* fluorite-type strontium chloride (space group Fm-3m), at p = 0.5 GPa: PET-OMAD-S (machine-learned potential) (remark: without LO-TO splitting) highest zone-center phonon frequency 182 cm⁻¹